| crystal | functional | remark | result |
|---|---|---|---|
| amorphous GePbOx (Ge:Pb = 80:20) | r2SCAN with HSE06's shift | a learned potential made the glass | calculated optical band gap (Tauc) 4.20 eV; index of refraction (n) for 633 nm light 1.843 |
| amorphous Ta₀.₆Zr₀.₃₂Ba₀.₀₈Ox | r2SCAN with HSE06's shift | a learned potential made the glass | calculated optical band gap (Tauc) 4.74 eV; index of refraction (n) for 633 nm light 2.116 |
| amorphous Hf-O-N (N/(N+O) = 0.42) | r2SCAN with HSE06's shift | a learned potential made the glass | calculated optical band gap (Tauc) 3.31 eV; index of refraction (n) for 633 nm light 2.430 |
| amorphous Ge–Se (47 at.% Ge and 53 at.% Se) | r2SCAN with HSE06's shift | a learned potential made the glass; this method failed a lab check: Tauc gap, between like materials | calculated optical band gap (Tauc) 0.990 eV |
| amorphous Ta72Hf28 oxide | r2SCAN with HSE06's shift | a learned potential made the glass | calculated optical band gap (Tauc) 4.63 eV; index of refraction (n) for 633 nm light 2.117 |
| amorphous HfSiOx (Hf:Si = 61:39) | r2SCAN with HSE06's shift | a learned potential made the glass | calculated optical band gap (Tauc) 5.91 eV; index of refraction (n) for 633 nm light 1.873 |
| amorphous Zr₀.₇₄W₀.₂₆Ox | r2SCAN with HSE06's shift | a learned potential made the glass | calculated optical band gap (Tauc) 4.22 eV; index of refraction (n) for 633 nm light 2.141 |
| amorphous La₀.₅₂Nb₀.₃₃Al₀.₁₅Ox | r2SCAN with HSE06's shift | a learned potential made the glass | calculated optical band gap (Tauc) 4.77 eV; index of refraction (n) for 633 nm light 2.054 |
| amorphous HfZrLaOx (Hf:Zr:La = 82:10:8) | r2SCAN with HSE06's shift | a learned potential made the glass | calculated optical band gap (Tauc) 5.41 eV; index of refraction (n) for 633 nm light 2.099 |
| amorphous B₀.₄₂Si₀.₄Al₀.₁₁Zn₀.₀₇Ox | r2SCAN with HSE06's shift | a learned potential made the glass | calculated optical band gap (Tauc) 6.57 eV; index of refraction (n) for 633 nm light 1.495 |
| amorphous AlBOx (Al:B = 68:32) | r2SCAN with HSE06's shift | a learned potential made the glass | calculated optical band gap (Tauc) 6.25 eV; index of refraction (n) for 633 nm light 1.617 |
| amorphous Hf54Y36Sr10 oxynitride with 20% N | r2SCAN with HSE06's shift | a learned potential made the glass | calculated optical band gap (Tauc) 3.91 eV; index of refraction (n) for 633 nm light 2.141 |
| amorphous TiZrOx (Ti:Zr = 72:28) | r2SCAN with HSE06's shift | a learned potential made the glass | calculated optical band gap (Tauc) 4.12 eV; index of refraction (n) for 633 nm light 2.345 |
| amorphous Zr61Al27Si12 oxide | r2SCAN with HSE06's shift | a learned potential made the glass | calculated optical band gap (Tauc) 5.39 eV; index of refraction (n) for 633 nm light 1.969 |
| amorphous Si67Al24Y9 oxynitride with 22% N | r2SCAN with HSE06's shift | a learned potential made the glass | calculated optical band gap (Tauc) 5.43 eV; index of refraction (n) for 633 nm light 1.678 |
| amorphous Ge–As–Se (38 at.% Ge, 31 at.% As and 31 at.% Se) | r2SCAN with HSE06's shift | a learned potential made the glass; this method failed a lab check: Tauc gap, between like materials | calculated optical band gap (Tauc) 0.671 eV |
| amorphous Si50B33Al17 oxide | r2SCAN with HSE06's shift | a learned potential made the glass | calculated optical band gap (Tauc) 7.36 eV; index of refraction (n) for 633 nm light 1.487 |
| amorphous Al₀.₃₈Hf₀.₃₆La₀.₂₆Ox | r2SCAN with HSE06's shift | a learned potential made the glass | calculated optical band gap (Tauc) 5.73 eV; index of refraction (n) for 633 nm light 1.936 |
| amorphous Ge–Sb–Te–Se (16 at.% Ge, 18 at.% Sb, 11 at.% Te and 55 at.% Se) | r2SCAN with HSE06's shift | a learned potential made the glass; this method failed a lab check: Tauc gap, between like materials | calculated optical band gap (Tauc) 1.44 eV |
| amorphous Si22Te58S20 | r2SCAN with HSE06's shift | a learned potential made the glass; this method failed a lab check: Tauc gap, between like materials | calculated optical band gap (Tauc) 0.969 eV |
| amorphous Ge–As–Sb–S (6 at.% Ge, 14 at.% As, 16 at.% Sb and 64 at.% S) | r2SCAN with HSE06's shift | a learned potential made the glass; this method failed a lab check: Tauc gap, between like materials | calculated optical band gap (Tauc) 2.19 eV |
| amorphous Si₀.₅₁B₀.₄Al₀.₀₉Ox | r2SCAN with HSE06's shift | a learned potential made the glass | calculated optical band gap (Tauc) 7.69 eV; index of refraction (n) for 633 nm light 1.477 |
| amorphous Zr-Lu-O-N (cation ratio Zr:Lu = 67:33, N/(N+O) = 0.5) | r2SCAN with HSE06's shift | a learned potential made the glass | calculated optical band gap (Tauc) 3.16 eV; index of refraction (n) for 633 nm light 2.491 |
| amorphous Si-Ca-O-N (cation ratio Si:Ca = 68:32, N/(N+O) = 0.18) | r2SCAN with HSE06's shift | a learned potential made the glass | calculated optical band gap (Tauc) 5.70 eV; index of refraction (n) for 633 nm light 1.671 |